Ge1 I3 Tl1 (Pnma, #62), (010) facet, 4.3 Å film by r²SCAN -> ionisation energy 6.21 eV
Cs2 H2 Pd1 (Pnnm, #58), (001) facet, 8.1 Å film by LDA -> ionisation energy 3.26 eV